FeRu2In (space group R-3m) by LDA -> net magnetic moment μ 0.00 μ_B/atom
GeI6SbTl (space group No. 149) by PBEsol -> directional harmonic mean hole mass ⟨1/m$_h$*⟩⁻¹ 0.363 m_0, Voigt–Reuss–Hill shear modulus 5.15 GPa, Hill Young's modulus E$_H$ 13.86 GPa, single-crystal elastic constant C11 26.42 GPa, single-crystal elastic constant C12 15.10 GPa
ordered Ga$_{1.5}$Al$_{1.5}$BP$_4$ (space group R3m) by HSE06 -> calculated smallest direct gap 1.546 eV, directional harmonic mean hole mass ⟨1/m$_h$*⟩⁻¹ 0.341 m_0
CaCuZn2 (space group R3m) by PET-MAD-S 1.6 (machine-learned potential) -> B$_0$ 52 GPa
HfCuSn (space group P4/nmm) by r2SCAN+SOC -> density of states within about 0.2 eV of the Fermi energy 0.371 states/eV per atom
Li$_2$BeZnSb$_2$ (space group P$\bar{4}$m2) by PET-OMat-S (machine-learned potential) -> formation energy per atom -0.26 eV/atom
Sn$_7$C (space group Pmm2) by r2SCAN -> volume per atom 29.6 Å3/atom
NbAl (space group Cmcm) by vdW-DF3-opt2 -> formation energy per atom -0.23 eV/atom
TlCdRhI6 (space group P312) by revPBE0 -> volume per atom 42.4 Å3/atom
Zn4S2SeTe (space group I-42m) by PBEsol -> volume per atom 22.0 Å3/atom
KNa2N9 (space group C2/m) by r2SCAN -> ε$_s$ 4.6
SrPbBr$_4$ (space group C2/m) by RS-DDH+SOC -> calculated band gap 4.23 eV
FeNi$_2$Te$_4$ (space group C2/m), +1% biaxial strain parallel to (001) by r2SCAN+rVV10 -> volume per atom 19.9 Å3/atom
TiAgAl (space group P6$_3$/mmc), constrained to the TiPdAl lattice by PBEsol (remark: without LO-TO splitting) -> ω$_{max}$(Γ) 319 cm⁻¹
AlSb (space group F-43m), +2.25% shear strain between [110] and [001] by DSH -> calculated band gap 1.74 eV; vs experiment: unstrained AlSb (sphalerite, F-43m): band gap 1.6 eV (298 K)
TaMoN$_2$ (space group P$\bar{6}$) by PBEsol -> softest optical mode frequency at q = 0 (negative if unstable) 139.7 cm⁻¹, phonon-limited basal-plane resistivity at room temperature 101.4 μΩ-cm, phonon-induced electrical resistivity in the c direction at room temperature 36.47 μΩ-cm, electron-phonon coupling constant λ 0.744, mean free path l$_e$ of conduction electrons at room temperature 2.400 nm